Simulation summary

When tetragonal Ti₄FeCo₃ [P4/mmm] is calculated with r2SCAN (remark: doubtful), the density of electronic states g(E) within roughly 0.2 eV on either side of the Fermi level is 0.534 states/eV per atom, the spin polarization near the Fermi level is 60.77 % and the max. atomic spin moment ms is 1.427 μ_B.

We ran optPBE-vdW on trigonal RuPt₆Ag₃ [P3m1] and found that its density of electronic states g(E) within roughly 0.2 eV on either side of the Fermi level is 1.022 states/eV per atom.

When LuBiO2 [R-3m] (+1.5% uniaxial strain along [0001], other dimensions held) is calculated with rMS-RPBEl, the density of electronic states g(E) within roughly 0.2 eV on either side of the Fermi level is 0.126 states/eV per atom.

When orthorhombic LaPt₂P [Cmmm] is calculated with MS0, the density of electronic states g(E) within roughly 0.2 eV on either side of the Fermi level is 0.594 states/eV per atom.